Calculated properties

CaCuGaSr (R3m, No. 160) / HISS+SOC / electronic density of states near the Fermi level (within about 0.2 eV) 0.619 states/eV per atom / Fermi-surface average of v_F 4.680 10⁵ m/s
GaIr₂Zn (Fm3̄m, No. 225), in the unit cell of ZnCo₂Ga / MACE-MPA-0 (machine-learned potential) / lowest zone-centre optic mode frequency (negative when imaginary) 207.2 1/cm
RuTiV₂ (Immm, No. 71) / r²SCAN / electron-phonon coupling strength λ 0.269 / electronic mean free path ℓ at 300 K 10.82 nm
AlNi₄Sc (Cmmm, No. 65) / GGA-PBEsol / bulk elastic modulus 165 GPa
Ga₄NP₂Sb (P3m1, No. 156) / r²SCAN / mean atomic volume 20 Å³/atom
Al₂Ga₄N₅Sb (P3m1, No. 156) / r²SCAN / enthalpy of formation -0.6 eV/atom
O₄SnW (Cmmm, No. 65) / MGGAC / electronic density of states near the Fermi level (within about 0.4 eV) 0.453 states/eV per atom
AuCu₄Li₅ (Cmmm, No. 65) / r²SCAN / density ρ 6.054 g cm⁻³ / mean distance to the closest neighbouring atom 2.573 angstrom / lattice parameter a 3.722 angstrom / unit cell dimension b 19.25 angstrom / unit-cell parameter c 3.719 angstrom / average distance from the Au site to its 12 nearest neighbors 2.754 angstrom
V2Rh3 (Immm) / vdW-DF-cx / electronic density of states near the Fermi level (within about 0.2 eV) 1.068 states/eV per atom
KAlSeTe (I212121), +3.6% uniaxial strain along [010] / HSE / theoretical bandgap 3.2 eV
CdCl₆Ta₂ (C2/m, No. 12) / rVV10 (remark: doubtful) / electronic density of states near the Fermi level (within about 0.2 eV) 0.332 states/eV per atom
As₂Ga₇P₅ (R3m, No. 160) / r²SCAN / lowest zone-centre optic mode frequency (negative when imaginary) 42.85 1/cm / average ε_∞ 9.901 / orientationally averaged refractive index in the long-wavelength limit 3.147
Al₂Li₂SSe₃ (C2, No. 5) / r²SCAN / lowest zone-centre optic mode frequency (negative when imaginary) 87.62 1/cm / average ε_∞ 4.436 / orientationally averaged refractive index in the long-wavelength limit 2.106
AuCu₂Zn (I4/mmm, No. 139) / PET-OMAD-S (machine-learned potential) / lowest zone-centre optic mode frequency (negative when imaginary) 94.82 1/cm
B₆Ta₂Ti (P6/mmm, No. 191) / SevenNet-0 (machine-learned potential) / elastic stiffness c44 82.01 GPa / Poisson's ratio (Hill) 0.357 / polycrystalline longitudinal sound velocity 6.741 km/s / transverse wave speed c_T in a polycrystalline solid 3.180 km/s / Debye characteristic temperature from elastic data 511.0 K
BiCuO4 (Cmmm) / HSE / mean atomic volume 11 Å³/atom
rock-salt HfN (Fm3̄m, No. 225) / LDA (remark: without LO-TO splitting) / highest Γ-point phonon frequency 524 1/cm
HfNb2Mo3 (Amm2) / r²SCAN / mean atomic volume 17 Å³/atom
Hf₂N₃W (Immm, No. 71) / HSE03+SOC / mean atomic volume 11 Å³/atom
BeTe (F4̄3m, No. 216) / LDA (VWN) / theoretical direct band gap 3.594 eV; vs expt.: smallest direct gap = 4.1 eV (zinc blende, 300 K, optical reflection)
RbS₂Sc (P6₃/mmc, No. 194) / rev-vdW-DF2 (remark: without LO-TO splitting) / highest Γ-point phonon frequency 371 1/cm
AgF₆HfRb (P312, No. 149), in the unit cell of KAgHfF₆ / r²SCAN (remark: without LO-TO splitting) / highest Γ-point phonon frequency 590 1/cm
TiAlSi (P-62m), on the lattice of ScAlSi / SG4 / electronic density of states near the Fermi level (within about 0.2 eV) 0.873 states/eV per atom
O₅Sr₂Y₂ (C2/m, No. 12) / HSE / enthalpy of formation -3.3 eV/atom